Computed values

compound, space group, functional, remark, result, expt.
Pm-3m barium stannate (100) covered by P4_12_12 Ti5Si4 (001), -, r²SCAN+rVV10, -, smallest cross-interface atomic separation 1.68 Å; interface dipole 0.327 eV, -
P2_12_12_1 arsenic pentoxide (100)/I4/mmm lanthanum oxytelluride (103) heterostructure, -, r²SCAN+rVV10 with HSE06 band edges, -, valence band offset (film relative to the substrate) -3.10 eV; conduction band offset (film relative to the substrate) -1.93 eV, -
P4_2/mnm titanium dioxide (110) covered by I4/mmm Ba2HfS4 (110), -, r²SCAN+rVV10, -, interfacial work of separation 0.849 J/m2; smallest cross-interface atomic separation 2.14 Å; interface dipole 0.101 eV, -
rhodium/germanium (111) contact, -, r²SCAN, -, specific interfacial energy -1.71 J/m2, -
R-3 La4Ti3O12(0001) on P63/mmc MoTe2(0001), -, r²SCAN+rVV10 with HSE06 band edges, -, valence band offset (film relative to the substrate) -1.03 eV; conduction band offset (film relative to the substrate) 2.25 eV, -
P2_12_12_1 barium metasilicate (001) covered by Im-3m Ir3Ge7 (110), -, r²SCAN+rVV10, this method failed a lab check: work of separation, interfacial work of separation 0.624 J/m2, -
HfZn5, Cmmm, r²SCAN, -, calculated band gap E_g 0.00 eV, -
lutetium/InAlAs2 (110) contact, -, r²SCAN with HSE06 band edges, this method failed a lab check: a barrier's change between two contacts on one III–V crystal; this method failed a lab check: a barrier's change between two nitrides or other such compounds on Si or Ge, n-type Schottky barrier 0.292 eV; p-type Schottky barrier 1.07 eV, -
Pbcm lead(II) oxide (100) covered by Fm-3m gold (111), -, r²SCAN+rVV10, this method failed a lab check: work of separation, interfacial work of separation 0.748 J/m2, -
Fm-3m lead fluoride (110) covered by Im-3m cesium (110), -, r²SCAN+rVV10, -, smallest cross-interface atomic separation 2.80 Å; interface dipole -0.310 eV, -
"Pm-3m TaIr3 (111)/Pnma gadolinium scandate (110) interface, lattice match 2", -, r²SCAN+rVV10 with HSE06 band edges, this method failed a lab check: a barrier's change between two metals on one substrate; 4f levels left out, n-type Schottky barrier 3.05 eV; p-type Schottky barrier 3.23 eV, -
monolayer WS2 on Ir(110), -, r²SCAN+rVV10 with HSE06 band edges, "this method failed a lab check: a barrier's change between two contacts, against spectra", n-type Schottky barrier 0.984 eV; p-type Schottky barrier 1.08 eV, -
P-3m1 palladium thiophosphate (0001)/Fm-3m calcium fluoride (111) heterostructure, -, r²SCAN+rVV10 with HSE06 band edges, -, valence band offset (film relative to the substrate) 2.66 eV; conduction band offset (film relative to the substrate) -4.31 eV, -
Sr3Au in contact with a-ZrO2, -, r²SCAN, a learned potential made the glass; this method failed a lab check: effective work function on HfO₂, "effective gate work function φ_m,eff 3.49 eV", -
R-3c calcium carbonate (0001) covered by Fm-3m copper (111), -, r²SCAN+rVV10, this method failed a lab check: work of separation, interfacial work of separation 0.586 J/m2, -
Fm-3m Fe3Si(110) on P-4m2 InGaAs2(112) [zincblende (110)], -, r²SCAN+rVV10, -, smallest cross-interface atomic separation 2.38 Å; interface dipole 0.601 eV, -
Im-3m tungsten (110)/Fd-3m silicon (110) interface, -, r²SCAN+rVV10 with HSE06 band edges, this method failed a lab check: a barrier's change between two metals on one substrate, n-type Schottky barrier 0.353 eV; p-type Schottky barrier 0.763 eV, "W on Si: Schottky barrier for electrons 0.66 eV (n-type, approximate value), Schottky barrier for holes 0.45 eV (300 K)"
R-3m antimony telluride (0001) covered by Pm-3m ruthenium aluminide (110), -, r²SCAN+rVV10, -, smallest cross-interface atomic separation 2.61 Å; interface dipole 0.315 eV, -
P42/mnm TiO2(100) on P63/mmc BaAgP(10-10), -, r²SCAN+rVV10 with HSE06 band edges, -, valence band offset (film relative to the substrate) -3.14 eV; conduction band offset (film relative to the substrate) -0.495 eV, -
"F-43m gallium phosphide (110) covered by I-42m Cu2HgGeS4 (001), lattice match 2", -, r²SCAN+rVV10, -, interfacial work of separation 0.514 J/m2; smallest cross-interface atomic separation 2.24 Å; interface dipole 0.576 eV, -
P6/mmm ThNi2(0001) on Fd-3m Ge(111), -, r²SCAN+rVV10, -, smallest cross-interface atomic separation 3.24 Å; interface dipole -1.35 eV, -
I-4 zinc gallium selenide (100) covered by P6_3/mmc Ta2AlC (0001), -, r²SCAN+rVV10, -, smallest cross-interface atomic separation 2.50 Å; interface dipole -0.846 eV, -
aluminum (001) on β-YF3-structured yttrium fluoride (111), -, r²SCAN+rVV10, this method failed a lab check: a work of adhesion's change between two substrates, interfacial work of separation 0.440 J/m2; work of adhesion (capped at twice the metal surface energy) 0.435 J/m2; wetting angle θ 130 °, -
Pnma bismuth trifluoride (101)/Pnma yttrium fluoride (101) heterostructure, -, r²SCAN+rVV10 with HSE06 band edges, -, valence band offset (film relative to the substrate) 1.22 eV; conduction band offset (film relative to the substrate) -3.33 eV, -
Au3Sn in contact with a-Al2O3, -, r²SCAN with HSE06 band edges, a learned potential made the glass; doubtful, p-type Schottky barrier 3.82 eV, -
I4/mmm bismuth oxyselenide (112) covered by Cm AlGa3N4 (010) [wurtzite (11-20)], -, r²SCAN+rVV10, -, interfacial work of separation 0.852 J/m2; smallest cross-interface atomic separation 1.76 Å; interface dipole 0.751 eV, -
P63/m Nb3S4(10-10) on Fm-3m DyH2(111), -, r²SCAN+rVV10, -, interfacial work of separation 1.70 J/m2; smallest cross-interface atomic separation 2.04 Å; contact potential difference (CPD) 2.16 eV, -
Im-3m Li(110) on C2/m Ni3Sn4(100), -, r²SCAN+rVV10, -, smallest cross-interface atomic separation 2.39 Å, -
"P6_3/mmc lithium arsenide (0001)/P6_3/m silicon nitride (0001) heterostructure, lattice match 2", -, r²SCAN+rVV10 with HSE06 band edges, -, valence band offset (film relative to the substrate) 0.735 eV; conduction band offset (film relative to the substrate) -3.97 eV, -
bilayer Sb4Te3Se3, -, r²SCAN+rVV10, this method failed a lab check: work of separation, work of adhesion 0.306 J/m2, -
TiOBr homobilayer, -, r²SCAN+rVV10, this method failed a lab check: normal stiffness, normal interface stiffness (K_nn) 42.3 GPa/nm, -
I4/mmm neodymium oxytelluride (103) covered by Fm-3m copper (100), -, r²SCAN+rVV10, -, smallest cross-interface atomic separation 2.04 Å; interface dipole 1.36 eV, -